SiH2(NEt2)2 adsorbed on α-quartz SiO2(0001) with 9.7 geminal silanols per nm², molecularly adsorbed at 0.70 per nm²; HSE06-D3//r2SCAN+rVV10 (remark: the same calculation in r2SCAN+rVV10 missed its lab check); E_slab+ads − E_slab − E_ads,free: -0.80 eV
Ti(NEtMe)4 adsorbed on hydroxylated α-Al2O3(0001), with 15.3 bridging OH per nm², coverage 0.73 per nm², intact; RPBE-D3//r2SCAN+rVV10 (remark: not checked against measurements); E_slab+ads − E_slab − E_ads,free: -1.12 eV
hexafluorobutadiene adsorbed on bare Si(100), with buckled dimers (p(2×2)), molecularly adsorbed at 0.85 per nm²; rev-vdW-DF2//r2SCAN+rVV10 (remark: the same calculation in r2SCAN+rVV10 missed its lab check); E_slab+ads − E_slab − E_ads,free: -3.01 eV
Cl2 on clean monoclinic HfO2(-111), molecularly adsorbed at 0.76 per nm²; RPBE-D3//r2SCAN+rVV10 (remark: not checked against measurements; at best metastable, as a reacted form is lower in r2SCAN+rVV10); E_slab+ads − E_slab − E_ads,free: -0.53 eV
MoOF3/Mo(111); r2SCAN+rVV10//rev-vdW-DF2 (remark: the same calculation in rev-vdW-DF2 missed its lab check; some starts fell apart, so it may be short-lived); chemisorption or physisorption energy (negative if bound): -6.23 eV; formation energy taking Mo(s), HF(g), H2O(g) and H2(g) as the reference states: -6.21 eV